Calculated properties

interstitial H in amorphous In-Ga-Zn oxide (In:Ga:Zn = 4:2:3), 168-atom sample no. 6 by HSE06 (relaxed in HSE06) + transition-state theory with r2SCAN prefactors (remark: a learned potential made the glass; the activation energy is too high, to judge by measurements) → log₁₀ Dq (cm² s⁻¹), q = +1, at 100 °C -17.1, log₁₀ Dq (cm² s⁻¹), q = +1, at 200 °C -13.7, log₁₀ Dq (cm² s⁻¹), q = +1, at 300 °C -11.5, log₁₀ Dq (cm² s⁻¹), q = +1, at 400 °C -10.0
vacant O site in amorphous InGaZnO₄, 168-atom supercell, sample 7 by HSE06 (relaxed in HSE06) + transition-state theory with r2SCAN prefactors (remark: a learned potential made the glass; not checked against measurements; corrected for the glass's own relaxation) → base-10 logarithm of the defect diffusivity in cm²/s at 100 °C, Fermi energy at the conduction band edge, with trapping at charge 0 -20.3, base-10 logarithm of the defect diffusivity in cm²/s at 200 °C, Fermi energy at the conduction band edge, with trapping at charge 0 -16.1, base-10 logarithm of the defect diffusivity in cm²/s at 300 °C, Fermi energy at the conduction band edge, with trapping at charge 0 -13.4, base-10 logarithm of the defect diffusivity in cm²/s at 400 °C, Fermi energy at the conduction band edge, with trapping at charge 0 -11.5
vacant O site in amorphous In–Ga–Zn oxide (In:Ga:Zn = 1:2:1), 171-atom supercell, sample 3 by HISS + transition-state theory with r2SCAN prefactors (remark: a learned potential made the glass; not checked against measurements; the highest saddle's energy is only estimated; corrected for the glass's own relaxation) → log₁₀ Dq (cm² s⁻¹), q = +2, at 100 °C -25.3, log₁₀ Dq (cm² s⁻¹), q = +2, at 200 °C -20.3, log₁₀ Dq (cm² s⁻¹), q = +2, at 300 °C -17.0, log₁₀ Dq (cm² s⁻¹), q = +2, at 400 °C -14.7
an O vacancy in amorphous In-Ga-Zn oxide (In:Ga:Zn = 3:1:1), 168-atom sample no. 6 by DD-PBE0 + transition-state theory with r2SCAN prefactors (remark: a learned potential made the glass; not checked against measurements) → log₁₀ Dq (cm² s⁻¹), q = +2, at 100 °C -23.7, log₁₀ Dq (cm² s⁻¹), q = +2, at 200 °C -18.5, log₁₀ Dq (cm² s⁻¹), q = +2, at 300 °C -15.1, log₁₀ Dq (cm² s⁻¹), q = +2, at 400 °C -12.8
oxygen vacancy in amorphous mixed In–Zn oxide, metal ratio In:Zn = 2:1, 168-atom supercell, sample 4 by DD-PBE0 + transition-state theory with r2SCAN prefactors (remark: a learned potential made the glass; not checked against measurements) → log₁₀ Dq (cm² s⁻¹), q = +2, at 100 °C -16.7, log₁₀ Dq (cm² s⁻¹), q = +2, at 200 °C -13.3, log₁₀ Dq (cm² s⁻¹), q = +2, at 300 °C -11.2, log₁₀ Dq (cm² s⁻¹), q = +2, at 400 °C -9.7
H interstitial in amorphous Ga-Zn-O (Ga:Zn = 1:1), 162-atom supercell, sample 8 by DD-PBE0 + transition-state theory with r2SCAN prefactors (remark: a learned potential made the glass; the activation energy is too high, to judge by measurements) → base-10 logarithm of the defect diffusivity in cm²/s at 100 °C, Fermi energy at the conduction band edge, with trapping at charge -1 -19.4, base-10 logarithm of the defect diffusivity in cm²/s at 200 °C, Fermi energy at the conduction band edge, with trapping at charge -1 -15.5, base-10 logarithm of the defect diffusivity in cm²/s at 300 °C, Fermi energy at the conduction band edge, with trapping at charge -1 -13.0, base-10 logarithm of the defect diffusivity in cm²/s at 400 °C, Fermi energy at the conduction band edge, with trapping at charge -1 -11.2
a-In-Ga-Zn-O (In:Ga:Zn = 3:2:1) containing an H_i defect, averaged across samples by HSE06 (relaxed in HSE06) + transition-state theory with r2SCAN prefactors (remark: a learned potential made the glass; the activation energy is too high, to judge by measurements) → base-10 logarithm of the defect diffusivity in cm²/s at 100 °C, Fermi energy at the conduction band edge, with trapping at charge -1 -17.4, base-10 logarithm of the defect diffusivity in cm²/s at 200 °C, Fermi energy at the conduction band edge, with trapping at charge -1 -14.0, base-10 logarithm of the defect diffusivity in cm²/s at 300 °C, Fermi energy at the conduction band edge, with trapping at charge -1 -11.8, base-10 logarithm of the defect diffusivity in cm²/s at 400 °C, Fermi energy at the conduction band edge, with trapping at charge -1 -10.3
H interstitial in amorphous In-Ga-O (In:Ga = 1:5), 180-atom supercell, sample 2 by HSE06 + transition-state theory with r2SCAN prefactors (remark: a learned potential made the glass; the activation energy is too high, to judge by measurements) → log₁₀ Dq (cm² s⁻¹), q = +1, at 100 °C -19.3, log₁₀ Dq (cm² s⁻¹), q = +1, at 200 °C -15.7, log₁₀ Dq (cm² s⁻¹), q = +1, at 300 °C -13.4, log₁₀ Dq (cm² s⁻¹), q = +1, at 400 °C -11.8
oxygen vacancy in amorphous mixed In–Zn oxide, metal ratio In:Zn = 5:1, 174-atom supercell, sample 2 by DD-PBE0 + transition-state theory with r2SCAN prefactors (remark: a learned potential made the glass; not checked against measurements) → base-10 logarithm of the defect diffusivity in cm²/s at 100 °C, Fermi energy at the conduction band edge, with trapping at charge 0 -15.3, base-10 logarithm of the defect diffusivity in cm²/s at 200 °C, Fermi energy at the conduction band edge, with trapping at charge 0 -12.7, base-10 logarithm of the defect diffusivity in cm²/s at 300 °C, Fermi energy at the conduction band edge, with trapping at charge 0 -11.0, base-10 logarithm of the defect diffusivity in cm²/s at 400 °C, Fermi energy at the conduction band edge, with trapping at charge 0 -9.8
vacant O site in amorphous In₂O₃, 180-atom supercell, sample 7 by HSE06 + transition-state theory with r2SCAN prefactors (remark: a learned potential made the glass; not checked against measurements; corrected for the glass's own relaxation) → log₁₀ Dq (cm² s⁻¹), q = +2, at 100 °C -22.0, log₁₀ Dq (cm² s⁻¹), q = +2, at 200 °C -17.4, log₁₀ Dq (cm² s⁻¹), q = +2, at 300 °C -14.3, log₁₀ Dq (cm² s⁻¹), q = +2, at 400 °C -12.1
vacant O site in amorphous In–Ga–Zn oxide (In:Ga:Zn = 1:3:6), 154-atom supercell, sample 6 by HISS + transition-state theory with r2SCAN prefactors (remark: a learned potential made the glass; not checked against measurements; corrected for the glass's own relaxation) → base-10 logarithm of the defect diffusivity in cm²/s at 100 °C, Fermi energy at the conduction band edge, with trapping at charge 0 -31.5, base-10 logarithm of the defect diffusivity in cm²/s at 200 °C, Fermi energy at the conduction band edge, with trapping at charge 0 -25.4, base-10 logarithm of the defect diffusivity in cm²/s at 300 °C, Fermi energy at the conduction band edge, with trapping at charge 0 -21.5, base-10 logarithm of the defect diffusivity in cm²/s at 400 °C, Fermi energy at the conduction band edge, with trapping at charge 0 -18.7
an O vacancy in amorphous In-Ga oxide (In:Ga = 3:1), 180-atom sample no. 2 by DD-PBE0 + transition-state theory with r2SCAN prefactors (remark: a learned potential made the glass; not checked against measurements) → log₁₀ Dq (cm² s⁻¹), q = +2, at 100 °C -24.1, log₁₀ Dq (cm² s⁻¹), q = +2, at 200 °C -19.1, log₁₀ Dq (cm² s⁻¹), q = +2, at 300 °C -15.9, log₁₀ Dq (cm² s⁻¹), q = +2, at 400 °C -13.6
vacant O site in amorphous In–Ga–Zn oxide (In:Ga:Zn = 3:1:2), 168-atom supercell, sample 5 by DD-PBE0 + transition-state theory with r2SCAN prefactors (remark: a learned potential made the glass; not checked against measurements; the highest saddle's energy is only estimated) → base-10 logarithm of the defect diffusivity in cm²/s at 100 °C, Fermi energy at the conduction band edge, with trapping at charge 0 -17.6, base-10 logarithm of the defect diffusivity in cm²/s at 200 °C, Fermi energy at the conduction band edge, with trapping at charge 0 -14.0, base-10 logarithm of the defect diffusivity in cm²/s at 300 °C, Fermi energy at the conduction band edge, with trapping at charge 0 -11.7, base-10 logarithm of the defect diffusivity in cm²/s at 400 °C, Fermi energy at the conduction band edge, with trapping at charge 0 -10.1
H interstitial in amorphous In-Zn-O (In:Zn = 1:2), 156-atom supercell, sample 2 by HSE06 + transition-state theory with r2SCAN prefactors (remark: a learned potential made the glass; the activation energy is too high, to judge by measurements; corrected for the glass's own relaxation) → log₁₀ Dq (cm² s⁻¹), q = +1, at 100 °C -19.3, log₁₀ Dq (cm² s⁻¹), q = +1, at 200 °C -15.5, log₁₀ Dq (cm² s⁻¹), q = +1, at 300 °C -13.0, log₁₀ Dq (cm² s⁻¹), q = +1, at 400 °C -11.3
H interstitial in amorphous Ga-Zn-O (Ga:Zn = 1:2), 156-atom supercell, sample 3 by r2SCAN + transition-state theory (remark: a learned potential made the glass; the activation energy is too high, to judge by measurements) → log₁₀ Dq (cm² s⁻¹), q = +1, at 100 °C -17.8, log₁₀ Dq (cm² s⁻¹), q = +1, at 200 °C -14.2, log₁₀ Dq (cm² s⁻¹), q = +1, at 300 °C -11.9, log₁₀ Dq (cm² s⁻¹), q = +1, at 400 °C -10.3
vacant O site in amorphous In–Ga–Zn oxide (In:Ga:Zn = 5:1:3), 168-atom supercell, sample 4 by HSE06 + transition-state theory with r2SCAN prefactors (remark: a learned potential made the glass; not checked against measurements; corrected for the glass's own relaxation) → log₁₀ Dq (cm² s⁻¹), q = +2, at 100 °C -24.6, log₁₀ Dq (cm² s⁻¹), q = +2, at 200 °C -19.6, log₁₀ Dq (cm² s⁻¹), q = +2, at 300 °C -16.4, log₁₀ Dq (cm² s⁻¹), q = +2, at 400 °C -14.2
interstitial H in amorphous Ga-Zn oxide (Ga:Zn = 5:1), 174-atom sample no. 4 by HSE06 (relaxed in HSE06) + transition-state theory with r2SCAN prefactors (remark: a learned potential made the glass; the activation energy is too high, to judge by measurements) → log₁₀ Dq (cm² s⁻¹), q = +1, at 100 °C -22.2, log₁₀ Dq (cm² s⁻¹), q = +1, at 200 °C -17.7, log₁₀ Dq (cm² s⁻¹), q = +1, at 300 °C -14.7, log₁₀ Dq (cm² s⁻¹), q = +1, at 400 °C -12.7
oxygen vacancy in amorphous mixed Ga–Zn oxide, metal ratio Ga:Zn = 1:5, 150-atom supercell, sample 1 by HSE06 + transition-state theory with r2SCAN prefactors (remark: a learned potential made the glass; not checked against measurements) → log₁₀ Dq (cm² s⁻¹), q = +2, at 100 °C -21.5, log₁₀ Dq (cm² s⁻¹), q = +2, at 200 °C -17.3, log₁₀ Dq (cm² s⁻¹), q = +2, at 300 °C -14.6, log₁₀ Dq (cm² s⁻¹), q = +2, at 400 °C -12.6
vacant O site in amorphous In–Ga–Zn oxide (In:Ga:Zn = 1:1:4), 156-atom supercell, sample 2 by r2SCAN + transition-state theory (remark: a learned potential made the glass; not checked against measurements; corrected for the glass's own relaxation) → log₁₀ Dq (cm² s⁻¹), q = +2, at 100 °C -17.1, log₁₀ Dq (cm² s⁻¹), q = +2, at 200 °C -13.4, log₁₀ Dq (cm² s⁻¹), q = +2, at 300 °C -10.9, log₁₀ Dq (cm² s⁻¹), q = +2, at 400 °C -9.3
oxygen vacancy in amorphous mixed Ga–Zn oxide, metal ratio Ga:Zn = 2:1, 168-atom supercell, sample 3 by HISS + transition-state theory with r2SCAN prefactors (remark: a learned potential made the glass; not checked against measurements) → base-10 logarithm of the defect diffusivity in cm²/s at 100 °C, Fermi energy at the conduction band edge, with trapping at charge 0 -37.1, base-10 logarithm of the defect diffusivity in cm²/s at 200 °C, Fermi energy at the conduction band edge, with trapping at charge 0 -29.3, base-10 logarithm of the defect diffusivity in cm²/s at 300 °C, Fermi energy at the conduction band edge, with trapping at charge 0 -24.3, base-10 logarithm of the defect diffusivity in cm²/s at 400 °C, Fermi energy at the conduction band edge, with trapping at charge 0 -20.8
vacant O site in amorphous In–Ga–Zn oxide (In:Ga:Zn = 5:1:6), 162-atom supercell, sample 6 by DD-PBE0 + transition-state theory with r2SCAN prefactors (remark: a learned potential made the glass; not checked against measurements) → log₁₀ Dq (cm² s⁻¹), q = +2, at 100 °C -13.4, log₁₀ Dq (cm² s⁻¹), q = +2, at 200 °C -10.9, log₁₀ Dq (cm² s⁻¹), q = +2, at 300 °C -9.3, log₁₀ Dq (cm² s⁻¹), q = +2, at 400 °C -8.2
vacant O site in amorphous Ga₂O₃, 180-atom supercell, sample 6 by HISS + transition-state theory with r2SCAN prefactors (remark: a learned potential made the glass; not checked against measurements; corrected for the glass's own relaxation) → log₁₀ Dq (cm² s⁻¹), q = +2, at 100 °C -28.5, log₁₀ Dq (cm² s⁻¹), q = +2, at 200 °C -22.6, log₁₀ Dq (cm² s⁻¹), q = +2, at 300 °C -18.8, log₁₀ Dq (cm² s⁻¹), q = +2, at 400 °C -16.2
interstitial H in amorphous In-Ga-Zn oxide (In:Ga:Zn = 10:1:1), 177-atom sample no. 5 by DD-PBE0 + transition-state theory with r2SCAN prefactors (remark: a learned potential made the glass; the activation energy is too high, to judge by measurements) → log₁₀ Dq (cm² s⁻¹), q = +1, at 100 °C -19.1, log₁₀ Dq (cm² s⁻¹), q = +1, at 200 °C -15.4, log₁₀ Dq (cm² s⁻¹), q = +1, at 300 °C -12.9, log₁₀ Dq (cm² s⁻¹), q = +1, at 400 °C -11.1
an O vacancy in amorphous In-Ga-Zn oxide (In:Ga:Zn = 2:3:1), mean over samples by DD-PBE0 + transition-state theory with r2SCAN prefactors (remark: a learned potential made the glass; not checked against measurements) → log₁₀ Dq (cm² s⁻¹), q = +2, at 100 °C -22.0, log₁₀ Dq (cm² s⁻¹), q = +2, at 200 °C -17.7, log₁₀ Dq (cm² s⁻¹), q = +2, at 300 °C -14.8, log₁₀ Dq (cm² s⁻¹), q = +2, at 400 °C -12.9